Task: estimate the DFT (PBE) result for rock-salt zirconium(III) nitride (+1% strain applied along the [001] axis).
Answer: DOS at E$_{F}$ 0.344 states/eV per atom, Fermi-surface average of v$_{F}$ 9.954 10⁵ m/s, strain-induced change in total energy 1.725 meV atom⁻¹ and uniaxial stress (tension positive) 4.567 GPa

Task: estimate the rSCAN result for MnW (Cmmm).
Answer: DOS at E$_{F}$ 0.876 states/eV per atom, Fermi-surface average of v$_{F}$ 4.515 10⁵ m/s, spin polarisation near the Fermi level -7.25 % and largest single-site spin moment (m$_{max}$) 2.581 μB

Q: What does DFT (PBE) give for ZrCs$_{2}$F$_{4}$Br$_{2}$ (P4/mmm) (-1% strain applied along the [001] axis)?
A: The DOS at E$_{F}$ is 0.434 states/eV per atom, the strain-induced change in total energy is 0.147 meV atom⁻¹ and the uniaxial stress (tension positive) is -0.148 GPa.

Task: estimate the r2SCAN meta-GGA result for MoTiCa$_{2}$O$_{6}$ (P4/mmm).
Answer: DOS at E$_{F}$ 0.229 states/eV per atom

Task: estimate the DFT (PBEsol) result for AlGa3N2P2 (P3m1).
Answer: DOS at E$_{F}$ 0.106 states/eV per atom

Task: estimate the DFT-LDA result for MnMgGe$_{2}$N$_{4}$ (Cm) (remark: not the ground state).
Answer: DOS at E$_{F}$ 0.144 states/eV per atom, spin polarisation near the Fermi level 47.26 % and largest single-site spin moment (m$_{max}$) 4.359 μB

Task: estimate the DFT (PBEsol) result for WGeSi (I4mm).
Answer: DOS at E$_{F}$ 0.145 states/eV per atom

Task: estimate the WC result for Bi$_{2}$SbS$_{3}$ (P$\bar{3}$m1) (remark: doubtful).
Answer: DOS at E$_{F}$ 0.523 states/eV per atom

Q: What does DFT-LDA give for Ni2GeSi (P21/m)?
A: The DOS at E$_{F}$ is 0.269 states/eV per atom.

Task: estimate the AM05 result for Ga$_{2}$ZnNi (P$\bar{3}$m1) (at p = 6 GPa).
Answer: DOS at E$_{F}$ 0.462 states/eV per atom and Fermi-surface average of v$_{F}$ 8.477 10⁵ m/s

Q: What does DFT (PBE) give for NbSnPb$_{2}$O$_{6}$ (P4/mmm) (at p = 9 GPa)?
A: The DOS at E$_{F}$ is 0.419 states/eV per atom.

Task: estimate the DFT (PBE) result for Al$_{2}$NiTi$_{3}$Hf$_{3}$ (Amm2).
Answer: DOS at E$_{F}$ 1.122 states/eV per atom

Task: estimate the DFT (PBE) result for SrCaRuO4 (I4mm).
Answer: DOS at E$_{F}$ 0.493 states/eV per atom, spin polarisation near the Fermi level 14.86 % and largest single-site spin moment (m$_{max}$) 0.185 μB

Task: estimate the PBE+D3(BJ) result for WAsI (P$\bar{6}$m2) (at p = 1 GPa).
Answer: DOS at E$_{F}$ 0.782 states/eV per atom

Task: estimate the DFT-LDA result for Ga$_{4}$Se$_{3}$Te$_{3}$ (Cm).
Answer: DOS at E$_{F}$ 0.277 states/eV per atom

Q: What does TPSS give for TlIr$_{2}$Ge$_{2}$ (P$\bar{3}$m1) (lattice parameters set to Ir$_{2}$TlSi$_{2}$ values)?
A: The DOS at E$_{F}$ is 0.226 states/eV per atom.